DFT results

Task: estimate the DFT-HSE06 result for Li2YScSe2S2 in P2/m (remark: doubtful: it includes the strain energy of another functional's geometry).
Answer: energy of mixing from Li2YScSe4 and Li2YScS4 in the P2/m structure 3.745 meV/atom